Simulation summary

DFT (r2SCAN) predicts that monoclinic FrAgF₅ (space group C2/m) has a minimum first-shell coordination distance d_min of F of 1.908 Å and a maximum first-shell F–neighbour separation r_max of 2.108 Å.